{"compound": "cyclo[C(CH2)CHCHCHCHCH] adsorbed on Mo(110) precovered with 9.1 O per nm²", "system": "1.75 nm² cell", "method": "rev-vdW-DF2", "remark": "this method missed its lab check on clean surfaces; the clean surface's cell may differ in width", "change in adsorption energy relative to the clean surface (positive = weaker binding) [eV]": 1.33}
{"compound": "ruthenium acetylacetonate Ru(acac)3 on ruthenium (0001) precovered with aluminum at 13.2 atoms/nm²", "system": "1.59 nm² cell, acac: acetylacetonate", "method": "optB88-vdW//rev-vdW-DF2", "remark": "the same calculation in rev-vdW-DF2 missed its lab check on clean surfaces; the search may have missed a lower arrangement of the layer; it binds differently on the clean surface", "change in adsorption energy relative to the clean surface (positive = weaker binding) [eV]": 2.26}
{"compound": "Al(C2H5)3 adsorbed on Al-terminated θ-CuAl2(001) precovered with 2.2 dmap per nm²", "system": "1.83 nm² cell, dmap: 1-dimethylamino-2-propoxide", "method": "RPBE//rev-vdW-DF2", "remark": "the same calculation in rev-vdW-DF2 missed its lab check on clean surfaces; the surface itself rearranges; it may split as it lands; the clean surface's cell may differ in width; it binds differently on the clean surface", "change in adsorption energy relative to the clean surface (positive = weaker binding) [eV]": 0.26}
{"compound": "Ir(MeCp)(cod) adsorbed on Ir(111) precovered with 5.6 NH per nm²", "system": "1.61 nm² cell, cod: 1,5-cyclooctadiene", "method": "optB88-vdW//rev-vdW-DF2", "remark": "the same calculation in rev-vdW-DF2 missed its lab check on clean surfaces; the layer has a lower arrangement that the search missed; the search may have missed a lower arrangement of the layer; it binds differently on the clean surface", "change in adsorption energy relative to the clean surface (positive = weaker binding) [eV]": 0.06}
{"compound": "N(CH3)3 adsorbed on Rh(111) with a precoverage of 9.9 AlCl nm⁻²", "system": "1.01 nm² cell", "method": "RPBE//rev-vdW-DF2", "remark": "the same calculation in rev-vdW-DF2 missed its lab check on clean surfaces; it binds differently on the clean surface", "change in adsorption energy relative to the clean surface (positive = weaker binding) [eV]": 0.27}